First-principles data

compound & space group & functional & remark & result \\
\hline
tetragonal VTaO4 & P-4m2 & DFT-PBEsol & - & lowest optical phonon at the zone centre (negative if imaginary) -119.2 cm⁻¹ \\
Al4SeS3 & P3m1 & PBEsol+D3(BJ) & doubtful: it includes the strain energy of another functional's geometry & energy of formation -0.8 eV per atom \\
monoclinic Mg4CdZnAs4 & Pm & MACE-MPA-0 (machine-learned potential) & without LO-TO splitting & top optical phonon 256 cm⁻¹ \\
Ga3Al3NAs5 & Pmm2 & GFN1-xTB (tight binding) & - & shear modulus (Hill average) 28.38 GPa; Young's modulus (Hill average) 74.49 GPa; Poisson's ratio (Hill average) 0.312; Vickers hardness (empirical estimate) 4.286 GPa; longitudinal speed of sound in a polycrystal 4.785 km/s; transverse speed of sound in a polycrystal 2.501 km/s \\